## GaBNP (P3m1, #156), (0001) plane strained biaxially by +3%
revPBE results
hole effective mass mh* harmonically averaged over directions: 0.384 m0

## berndtite (stannic sulfide) (P3̄m1, #164), -3% biaxial (0001) strain at constant perpendicular cell length
PBE+D3(BJ) results
hole effective mass mh* harmonically averaged over directions: 0.511 m0
elastic strain energy: 22.76 meV per atom
⟨σ∥⟩ (tension positive): -5.551 GPa

## zinc-blende TiC (F-43m)
vdW-DF-cx results
remark: doubtful
hole effective mass mh* harmonically averaged over directions: 0.859 m0

## ZnMgSe₂ (P3m1, #156), (0001) plane strained biaxially by -1.5%
GGA-PBE results
hole effective mass mh* harmonically averaged over directions: 0.347 m0

## antifluorite sodium monoxide
PW91 results
remark: doubtful
hole effective mass mh* harmonically averaged over directions: 1.220 m0

## scandium trichloride (Pm3̄m, #221)
MS2 results
remark: doubtful
hole effective mass mh* harmonically averaged over directions: 1.712 m0

## rock-salt CsF (Fm-3m)
GLLB-SC results
hole effective mass mh* harmonically averaged over directions: 1.965 m0

## cubic Na3Sb (Fm-3m)
PBE+SOC results
hole effective mass mh* harmonically averaged over directions: 0.109 m0

## AlIn₂N₃ (I4̄m2, #119)
GGA-PBEsol results
hole effective mass mh* harmonically averaged over directions: 0.180 m0

## ZnSr₂N₂ (I4/mmm, #139)
vdW-DF-C09 results
remark: doubtful
hole effective mass mh* harmonically averaged over directions: 0.725 m0

## AlBaGeH (P3m1, #156), (0001) plane strained biaxially by -1%
LDA (VWN) results
remark: doubtful
hole effective mass mh* harmonically averaged over directions: 0.489 m0

## rock-salt NaCl (Fm3̄m, #225)
GGA-PBE results
hole effective mass mh* harmonically averaged over directions: 1.362 m0
Voigt–Reuss–Hill shear modulus: 14.32 GPa
Hill Young's modulus EH: 35.76 GPa
single-crystal elastic constant C11: 47.45 GPa
single-crystal elastic constant C12: 11.87 GPa
lab value: shear modulus = 14.9 GPa (halite, isotropic polycrystal average), Young's modulus = 40 GPa (polycrystal, hot forged), C11 = 48.6 GPa (NaCl type, single crystal), C12 = 12.8 GPa (293 K)

## zinc-blende GaAs (F-43m), +0.75% shear strain between [110] and [001]
GGA-PBEsol results
hole effective mass mh* harmonically averaged over directions: 0.063 m0
elastic strain energy: 0.215 meV per atom
stress in shear: 0.399 GPa
lab value: unstrained GaAs (F-43m): hole mass = 0.45 m_e (valence band mass)

## La₃K₂CsS₆ (C2/m, #12)
GGA-PBEsol results
remark: doubtful
hole effective mass mh* harmonically averaged over directions: 0.756 m0

## trilithium arsenide (P6₃/mmc, #194)
GGA-PBE results
hole effective mass mh* harmonically averaged over directions: 0.482 m0

## ZnCS₃ (R3̄c, #167)
GGA-PBEsol results
hole effective mass mh* harmonically averaged over directions: 0.740 m0
Voigt–Reuss–Hill shear modulus: 27.21 GPa
Hill Young's modulus EH: 71.78 GPa
single-crystal elastic constant C11: 134.1 GPa
single-crystal elastic constant C12: 56.75 GPa